First-principles data

formula  system  theory  remark  result
amorphous InGaZnO4 of low density (5.53 g/cm³)  O atom (bonded to 3 In and 1 Ga; to 2 In and 1 Ga without the defect; 2.46 Å from the defect) at an O vacancy (charge 0; the missing O was bonded to 1 In and 2 Ga; nearest metals Ga at 1.5 Å, In at 1.7 Å, Ga at 2.5 Å, Zn at 3.3 Å and In at 3.4 Å)  r²SCAN  such values missed their lab check; a learned potential made the glass  ¹⁷O quadrupolar coupling constant C_Q -2.22 MHz; quadrupole asymmetry parameter η 0.24
amorphous indium gallium zinc oxide with an atomic ratio of In:Ga:Zn = 4:2:3  O atom (bonded to 3 In and 1 Zn; 3.55 Å from the defect) at interstitial H (charge -1; as a hydroxyl; nearest metals In at 2.4 Å, In at 2.5 Å, Ga at 2.9 Å, Ga at 2.9 Å and In at 3.1 Å)  HSE06 on r2SCAN geometries  such values missed their lab check; a learned potential made the glass; it may ionize in a larger cell; metals trap two of the electrons, and in HSE06 such forms are almost never as stable as charge +1; includes a lasting rearrangement of the glass  ¹⁷O quadrupolar coupling constant C_Q -2.65 MHz
amorphous indium gallium zinc oxide with an atomic ratio of In:Ga:Zn = 2:1:1  O atom (bonded to 1 In and 3 Ga; 2.83 Å from the defect) at an O vacancy (charge +2; the missing O was bonded to 2 Ga and 1 Zn; nearest metals Zn at 2.0 Å, Ga at 2.2 Å, Ga at 2.3 Å, Ga at 2.5 Å and Ga at 3.3 Å)  r²SCAN  such values missed their lab check; a learned potential made the glass; the sign means little, as η is near 1  ¹⁷O quadrupolar coupling constant C_Q -2.81 MHz; quadrupole asymmetry parameter η 0.92
amorphous In-Zn oxide (In:Zn = 1:3)  O atom (bonded to 1 In and 3 Zn; 3.54 Å from the defect) at an O vacancy (charge +2; the missing O was bonded to 3 In and 1 Zn; nearest metals In at 2.0 Å, In at 2.2 Å, In at 2.6 Å, Zn at 2.8 Å and Zn at 2.9 Å)  HSE06 on r2SCAN geometries  such values missed their lab check; a learned potential made the glass; includes a lasting rearrangement of the glass  ¹⁷O quadrupolar coupling constant C_Q 2.54 MHz